Computed values

Crystal; Space group; Case; Functional; Remark; Defect formation energy [eV]
Au2Pd3Pt; P4/mmm, tetragonal; neutral platinum-on-gold antisite defect, 24-atom cell, chemical potentials of the pure elements; HSE06; doubtful: it includes the strain energy of another functional's geometry; 0.27
SnPd9Hf2; P4/mmm, tetragonal; neutral palladium-on-hafnium antisite defect, 24-atom cell, chemical potentials of the pure elements; HSE06; doubtful: it includes the strain energy of another functional's geometry; 3.80
PtTl2Cl5Br; I4mm, tetragonal; neutral platinum vacancy, 36-atom cell, chemical potentials of the pure elements; GGA-PBEsol; -; 3.22
SnGe3; R3m, rhombohedral; neutral germanium vacancy (site 4 of 6), 32-atom host supercell, Ge-rich regime; r²SCAN; -; 2.58
Hf2AlN; R-3m; neutral Hf vacancy, 28-atom cell, from the pure elements; r²SCAN+SOC; doubtful: it includes the strain energy of another functional's geometry; 2.41
Al2CuPd; P4/mmm, tetragonal; neutral copper-on-aluminum antisite defect, 32-atom cell, chemical potentials of the pure elements; r²SCAN; doubtful; 0.44
CoHfSi; Pnma, orthorhombic; neutral silicon-on-hafnium antisite defect, 24-atom cell, chemical potentials of the pure elements; SevenNet-l3i5 (machine-learned potential); -; 2.23
ZnGa2SnN4; Pmm2; neutral N interstitial, 32-atom cell, from the pure elements; GGA-PBEsol; -; 3.48
PtCs2Cl4; P4/mmm, tetragonal; neutral cesium vacancy, 28-atom cell, chemical potentials of the pure elements; PET-OMat-S (machine-learned potential); -; 3.68
Al3RhRu2; P4/mmm, tetragonal; neutral aluminum vacancy (next to 4 Rh and 4 Ru), 24-atom cell, chemical potentials of the pure elements; r²SCAN; -; 4.49
In4IrLa; Pmma, orthorhombic; neutral lanthanum vacancy, 24-atom cell, chemical potentials of the pure elements; r²SCAN; -; 2.70
Sn2GeS3Se3; P3m1; neutral S-on-Ge antisite, 36-atom cell, from the pure elements; optB88-vdW; -; 1.25